At the r²SCAN level, ZnSiAsP in Cc (remark: signs depend on the cell's orientation) shows an ionic contribution to the Pockels coefficient r23 of 0.23 pm/V, an ionic contribution to the Pockels coefficient r13 of -0.23 pm/V, an ionic contribution to the Pockels coefficient r42 of 0.24 pm/V, an ionic contribution to the Pockels coefficient r51 of -0.24 pm/V, an ionic contribution to the Pockels coefficient r11 of 0.03 pm/V and an ionic contribution to the Pockels coefficient r21 of 0.10 pm/V.

According to r²SCAN, BaAl(BO3)F2 (barium aluminum borate difluoride) in #190 has a static εr of 9.

At the r²SCAN level, Ag4GeP10 in #160 (T/K = 600) (remark: metallic, and in good metals electrons carry most of the heat; the lattice part leaves out scattering by electrons, so may be too high) shows a lattice thermal conductivity along the a axis of 0.97 W m-1 K-1, a lattice contribution to the b-axis thermal conductivity of 0.97 W m-1 K-1 and a κ_lat (c axis) of 1.0 W m-1 K-1.

At the r²SCAN level, magnesium cadmium sulfide (MgCd2S3) in #44 shows an energy above the convex hull of 12 meV atom⁻¹, an energy of cohesion of 3.21 eV atom⁻¹ and a ρ of 3.91 g/cm^3.

According to r2SCAN with spin–orbit coupling, barium silver sulfide (BaAg2S2) in #164 has an undoped thermopower S at 900 K with relaxation time inversely proportional to the DOS of -752 uV/K.

At the r²SCAN level, Ga2SiO4F2 in #62 shows a one-dimensional rms displacement of Ga atoms at 0 K of 0.035 angstrom, a one-dimensional rms displacement of Si atoms at 0 K of 0.038 angstrom, a one-dimensional rms displacement of O atoms at 0 K of 0.050 angstrom and a one-dimensional rms displacement of F atoms at 0 K of 0.058 angstrom.

At the r²SCAN level, barium hafnium zirconium nitride (Ba2HfZrN4) in #99 shows a one-dimensional rms displacement of Ba atoms at 298 K of 0.094 angstrom, a one-dimensional rms displacement of Hf atoms at 298 K of 0.061 angstrom, a one-dimensional rms displacement of Zr atoms at 298 K of 0.062 angstrom and a one-dimensional rms displacement of N atoms at 298 K of 0.093 angstrom.

At the r²SCAN level, Cu2InBSe4 in #82 (remark: signs depend on the cell's orientation) shows a second-order non-linear optical coefficient d31 of -83.0 pm/V and a second-order non-linear optical coefficient d14 of -16.0 pm/V.